Calculated properties

formula & symmetry & theory & result \\
\hline
AgBiF6Sr & #102 & DFT (r2SCAN) & calculated band gap Eg 3.8 eV \\
F6HgIrTl & #163 & DFT (r2SCAN) & in-plane electron effective mass m*ab 1.9 m₀; conduction-band effective mass along c 1.9 m₀ \\
CrPSe4 & #12 & hybrid DFT (HSE06) & calculated band gap Eg 1.3 eV \\
Zr2Ni2AlBi & I-42d & DFT (r2SCAN) & B0 124 GPa \\
NNiSiSr & #129 & DFT (r2SCAN) & size of the Ni NMR quadrupolar coupling CQ 12.1 MHz; position of the highest-frequency peak in the nickel NQR spectrum 6.06 MHz; zz component of the Si electric-field-gradient tensor in its principal axis system -5.77 ×10²¹ V/m²; silicon electric field gradient (EFG) asymmetry parameter 0.00; zz component of the N electric-field-gradient tensor in its principal axis system -0.62 ×10²¹ V/m²; nitrogen electric field gradient (EFG) asymmetry parameter 0.00 \\
CaIrAs & Cmcm & DFT (r2SCAN) & DOS at the Fermi level (SOC included) 0.32 per eV per atom \\
CaNbO2N & Pmc21 & DFT (r2SCAN) & size of the N NMR quadrupolar coupling CQ 1.50 MHz; position of the highest-frequency peak in the nitrogen NQR spectrum 1.23 MHz \\
AlHf2In & #123 & DFT (r2SCAN) & average volume per atom 20 Å^3/atom \\
Co3Ga2Ti & #164 & DFT (r2SCAN) & ⟨q_Bader⟩(Ti) 1.36 e; ⟨q_Bader⟩(Co) -0.54 e; ⟨q_Bader⟩(Ga) 0.12 e \\
Au4Sr3Zn2 & #12 & DFT (r2SCAN) & plasma energy ħω_p 4.20 eV; root-mean-square Fermi velocity 5.99 ×10⁵ m/s; ρλ 18.1 ×10⁻¹⁶ Ω m²; minimum plasma energy ħω_p 3.29 eV; ωp,max 5.02 eV; resistivity–mean free path product along the best axis 13.4 ×10⁻¹⁶ Ω m² \\
K3YAc2Te6 & C2/m & r²SCAN+rVV10 & zz component of the Y electric-field-gradient tensor in its principal axis system -0.189 ×10²¹ V/m²; yttrium electric field gradient (EFG) asymmetry parameter 0.21; zz component of the Ac electric-field-gradient tensor in its principal axis system 5.33 ×10²¹ V/m²; actinium electric field gradient (EFG) asymmetry parameter 0.01 \\
CoLaNSi & #129 & DFT (r2SCAN) & unscreened intraband plasma energy 3.41 eV; lowest of the three principal unscreened plasma energies 3.33 eV; position of the lowest plasmon resonance 14.54 eV; total solar absorptance of an opaque surface 62 %; visible light transmittance of a 10 nm film 44 %; hyperbolic bandwidth 0.00 eV \\
LiSrTeI & R-3m & r²SCAN+rVV10 & tellurium electric field gradient (EFG) asymmetry parameter 0.00; zz component of the I electric-field-gradient tensor in its principal axis system -0.43 ×10²¹ V/m²; iodine electric field gradient (EFG) asymmetry parameter 0.00; size of the I NMR quadrupolar coupling CQ 7.22 MHz; position of the highest-frequency peak in the iodine NQR spectrum 2.17 MHz \\
C12H20N12Na2NiO18 & #2 & r²SCAN+rVV10 & 3d-projected electron count per Ni site in the occupied bands 8.5; Ni 3d-band center vs. VBM (occupied states) -0.95 eV; 2p-projected electron count per C site in the occupied bands 1.5; C 2p-band center vs. VBM (occupied states) -7.64 eV; 2p-projected electron count per O site in the occupied bands 4.8; O 2p-band center vs. VBM (occupied states) -4.70 eV \\
Ca6N2Si5 & #59 & DFT (r2SCAN) & colour parameter L* 66; CIELAB a* -3; CIE b* 0.00; CIELAB chroma C* 3 \\
AgBa4O12Sb3 & #229 & DFT (r2SCAN) & ratio of bulk to shear moduli (K/G) 2.00; longitudinal wave velocity 5.58 km s⁻¹; transverse wave speed cT 3.06 km s⁻¹; Debye sound velocity vD 3.41 km s⁻¹; θ_Debye 415 K; κ_min 1.1 W/m-K \\